{"compound": "Fm-3m KF(100) on Immm K2PtS2(011)", "method": "r2SCAN+rVV10", "work of separation [J/m²]": 0.358, "shortest distance across [Å]": 2.75, "interface dipole [eV]": -0.367}
{"compound": "P6₃/mmc BN(0001)/I4/mmm Ba₂ZrO₄(001) junction", "method": "r2SCAN+rVV10 with HSE06 band edges", "valence offset (film less substrate) [eV]": -1.70, "conduction offset (film less substrate) [eV]": -0.798}